formula	space group	method	average atomic basin volume of bismuth from Bader analysis [Å^3]	average atomic basin volume of copper from Bader analysis [Å^3]	average atomic basin volume of sulfur from Bader analysis [Å^3]
BiCuS	Pnma	DFT (r2SCAN)	32.1	15.3	24.3